Crystal & System & Functional & Remark & Mean length of the stretching bonds [Å] \\
\hline
dimerized Si(100) slab (2×1 reconstruction, one terminal H per dimer atom) & band of the antisymmetric C-H stretch of CH2 bonded to C and Si (mixed with the antisymmetric C-H stretch of CH2 bonded to two C; one mode per cell) at the reacting site after the step Si-H* + Si(nPr)(OMe)3 → Si-Si(nPr)(OMe)2* + MeOH, 1.2 nm² cell & DFT-PBEsol & the product may have lower forms & 1.108 \\
Q³ α-cristobalite SiO2(101) surface (4.9 SiOH nm⁻²) & band of the O-H stretch of hydrogen-bonded OH bonded to Si (one mode per cell) at the reacting site after the step Hf-O-H* + SiH3(NiPr2) → Hf-O-SiH3* + HNiPr2 (earlier: HfCl4 binds at O-H and loses Cl as HCl, then H2O replaces the grafted group's Cl with OH, releasing HCl (three times)), 1.6 nm² cell & rev-vdW-DF2 & the product may have lower forms & 0.992 \\